Calculations on a top Zr atom (originally bonded to 6 F) carrying 2 CH3CN on ZrF₄(100) in the β phase (A = 1.54 nm² per surface cell) with r2SCAN+rVV10 yield a Zr Bader charge of 2.89 e, a total net charge on the ligands (Bader) of 0.19 e, an outward movement of the Zr atom of 0.11 Å, a shortest Zr–surface bond length of 2.09 Å and a number of remaining Zr–surface bonds of 5.